{"formula": "SnTe0.233Sb0.767", "sg": "Fm-3m, No. 225", "case": "statistically disordered mixed crystal", "xc": "r2SCAN+rVV10", "remark": "The cell didn't keep the structure that is given, since the atoms of one kind of site moved 0.16 Å together and it was strained by 5%, so its values are those of a distorted form", "heat of mixing [meV per atom]": 14.6, "regular solution parameter Ω [eV per shared site]": 0.163, "volumetric mass density [g/cm3]": 6.73, "excess volume relative to Vegard's law [%]": 2.7}
{"formula": "Mo0.897W0.103S2", "sg": "R3m, No. 160", "case": "statistically disordered mixed crystal", "xc": "r2SCAN+rVV10", "heat of mixing [meV per atom]": -0.6, "regular solution parameter Ω [eV per shared site]": -0.020, "volumetric mass density [g/cm3]": 5.19, "excess volume relative to Vegard's law [%]": 0.1}
{"formula": "ZnGeAs1.786P0.214", "sg": "I-42d, No. 122", "case": "statistically disordered mixed crystal", "xc": "r2SCAN", "heat of mixing [meV per atom]": 2.1, "regular solution parameter Ω [eV per shared site]": 0.044, "volumetric mass density [g/cm3]": 5.20, "excess volume relative to Vegard's law [%]": 0.0}
{"formula": "AgGaTe1.5S0.5", "sg": "I-42d, No. 122", "case": "statistically disordered mixed crystal", "xc": "r2SCAN+rVV10", "heat of mixing [meV per atom]": 23.6, "regular solution parameter Ω [eV per shared site]": 0.251, "volumetric mass density [g/cm3]": 5.79, "excess volume relative to Vegard's law [%]": -0.4}